Ac2CoMnO6 in Fm-3m, no. 225
functional: r2SCAN+U fit to orders, Monte Carlo
TC from Jij fitted to energies of spin configurations: 351 K

Rb8Mn4F19 in Pm-3m, transition: Curie
functional: r2SCAN+U fit to orders, Monte Carlo
TC from Jij fitted to energies of spin configurations: 97 K

KCrF6 in R-3, no. 148
functional: r2SCAN+U fit to orders, Monte Carlo
TC from Jij fitted to energies of spin configurations: 1 K

Cs3Co2O5 in P212121, transition: Curie
functional: r2SCAN+U fit to orders, Monte Carlo
TC from Jij fitted to energies of spin configurations: 436 K

RbCr5Te6Se2 in C2/m, no. 12
functional: r2SCAN fit to orders, Monte Carlo
TC from Jij fitted to energies of spin configurations: 252 K

Cr3WO8 in P2, no. 3, transition: Curie
functional: r2SCAN+U fit to orders, Monte Carlo
TC from Jij fitted to energies of spin configurations: 198 K

CdNi4Mn7F24 in P312, no. 149, transition: Curie
functional: r2SCAN+U fit to orders, Monte Carlo
TC from Jij fitted to energies of spin configurations: 65 K

KNiRuO4 in P-1, no. 2, transition: Curie
functional: r2SCAN+U fit to orders, Monte Carlo
TC from Jij fitted to energies of spin configurations: 100 K

Bi2CoMnO6 in R3, no. 146
functional: r2SCAN+U fit to orders, Monte Carlo
TC from Jij fitted to energies of spin configurations: 164 K
measured: Bi2CoMnO6 (double perovskite): Curie temperature 95 K

CrTi2O6 in C2/m, no. 12, transition: Curie
functional: r2SCAN+U fit to orders, Monte Carlo
TC from Jij fitted to energies of spin configurations: 87 K

MgMnO3 in R3c, no. 161, transition: Curie
functional: r2SCAN+U fit to orders, Monte Carlo
TC from Jij fitted to energies of spin configurations: 103 K

CrTiO3 in Cc, no. 9, transition: Curie
functional: r2SCAN+U fit to orders, Monte Carlo
TC from Jij fitted to energies of spin configurations: 153 K

Cs2CrI4 in Cmce, no. 64
functional: r2SCAN+rVV10 fit to orders, Monte Carlo
TC from Jij fitted to energies of spin configurations: 282 K

Ba2MnUO6 in Fm-3m, no. 225
functional: r2SCAN+U fit to orders, Monte Carlo
TC from Jij fitted to energies of spin configurations: 46 K
measured: Curie temperature 55 K

V3O5F in Pc, no. 7
functional: r2SCAN+U+rVV10 fit to orders, Monte Carlo
TC from Jij fitted to energies of spin configurations: 168 K

K2FeVBr6 in P2_1/c, no. 14, transition: Curie
functional: r2SCAN+U fit to orders, Monte Carlo
TC from Jij fitted to energies of spin configurations: 22 K